{"compound": "LaCuW2O8", "space_group": "P-1", "system": "ion: Cu, by: vacancy, directions: 1", "method": "r²SCAN (on a learned potential's structures, which DFT didn't relax again where its forces were small, with any size correction from that potential's own relaxations)", "migration barrier for Cu by vacancies along the easiest path [eV]": 1.20}